Simulation summary

DFT-r2SCAN run on NbRh3 on c-BN(110) finished: interfacial energy γ = 3.81 J/m²
DFT-r2SCAN run on Pt2Si on Si(001), with segregated La finished: interfacial energy γ = 0.10 J/m²